Computed values

Task: estimate the r²SCAN+D3(BJ)-ATM result for C8H8OS2 (#2).
Answer: mh* (harmonic average over directions) 4.535 m_0

Q: What does GGA-PBEsol give for calcium stannate (#148) (-1.5% (0001) biaxial strain) (remark: doubtful)?
A: The mh* (harmonic average over directions) is 2.427 m_0.

Task: estimate the GGA-PBEsol result for SrBa4Se4S (Immm).
Answer: mh* (harmonic average over directions) 0.449 m_0

Task: estimate the mBEEF result for ordered Cd0.5Zn0.5Se0.75Te0.25 (#5) (+0.5% (001) biaxial strain).
Answer: mh* (harmonic average over directions) 0.271 m_0

Q: What does r²SCAN give for LaO2TeY (#107) (-1.6% (001) biaxial strain)?
A: The mh* (harmonic average over directions) is 0.479 m_0, the E_strained − E_unstrained is 6.410 meV per atom and the average in-plane stress (tensile positive) is -3.158 GPa.

Task: estimate the GGA-PBEsol result for RbAlS2 (Ama2) (remark: doubtful).
Answer: mh* (harmonic average over directions) 2.226 m_0

Task: estimate the r²SCAN result for ordered BaZr0.75Ti0.25O3 (#123) (under 2 GPa pressure) (remark: doubtful).
Answer: mh* (harmonic average over directions) 1.464 m_0

Q: What does r²SCAN+rVV10 give for Al5GaInP7 (#160) (+2% (0001) biaxial strain, out-of-plane dimension fixed)?
A: The mh* (harmonic average over directions) is 0.403 m_0.

Q: What does DFT-LDA give for wurtzite BP (P63mc)?
A: The mh* (harmonic average over directions) is 0.371 m_0.

Task: estimate the DFT-LDA result for BaSrHf2O6 (R3m) (remark: doubtful).
Answer: mh* (harmonic average over directions) 1.213 m_0

Q: What does DFT-LDA give for strontium orthovanadate (#5) (remark: doubtful)?
A: The mh* (harmonic average over directions) is 2.646 m_0.

Task: estimate the r²SCAN result for cubic double perovskite strontium aluminum niobate (+2.25% (111) biaxial strain) (remark: doubtful: the result may have an error that comes from the set-up or the analysis).
Answer: mh* (harmonic average over directions) 1.259 m_0

Task: estimate the r²SCAN+D3(BJ) result for zinc aluminum selenide (#166) (+3% (0001) biaxial strain).
Answer: mh* (harmonic average over directions) 0.769 m_0, E_strained − E_unstrained 16.66 meV per atom and average in-plane stress (tensile positive) 3.705 GPa

Q: What does GLLB-SC give for B3 beryllium telluride (under uniaxial strain of +2.4% in the [110] direction)?
A: The mh* (harmonic average over directions) is 0.302 m_0.

Q: What does MS0 give for Cs2O8S2Sr (#166) (remark: doubtful)?
A: The mh* (harmonic average over directions) is 7.683 m_0.

Task: estimate the TM result for ordered Mg0.25Zn0.5Hg0.25Se (#82).
Answer: mh* (harmonic average over directions) 0.266 m_0